Relaxed structures from a DFT study of the gas-phase ligand exchange Ru(CH3)Cp(CO)2 + Zn(C2H5)2 → Ru(C2H5)Cp(CO)2 + Zn(C2H5)(CH3)

They can include metastable forms and fragments. Learned potentials proposed many of the starting structures.

The reactants' complex (12 C, 18 H, 2 O, 1 Ru and 1 Zn atoms, singlet), relaxed in ωB97X-D3(BJ):
34
pbc="F F F"
Ru -1.226 0.721 0.008
C -2.461 2.421 0.36
H -1.911 3.334 0.632
H -3.166 2.199 1.176
H -3.035 2.633 -0.555
C -1.155 -1.538 -0.162
H -0.373 -2.182 0.236
C -1.218 -0.985 -1.469
H -0.456 -1.089 -2.239
C -2.446 -0.254 -1.592
H -2.797 0.268 -2.481
C -3.151 -0.388 -0.357
H -4.115 0.061 -0.123
C -2.356 -1.154 0.534
H -2.621 -1.434 1.553
C -0.114 1.937 -0.877
O 0.529 2.709 -1.424
C -0.509 1.174 1.678
O -0.141 1.494 2.713
Zn 1.703 -0.464 0.04
C 2.173 -0.28 -1.872
H 1.384 0.226 -2.452
H 2.247 -1.299 -2.298
C 3.508 0.454 -2.084
H 3.804 0.499 -3.147
H 4.336 -0.032 -1.541
H 3.458 1.496 -1.723
C 1.99 -0.94 1.934
H 2.985 -1.422 1.975
H 2.102 -0.008 2.517
C 0.966 -1.852 2.621
H 0.892 -2.836 2.123
H 1.22 -2.053 3.677
H -0.047 -1.416 2.619
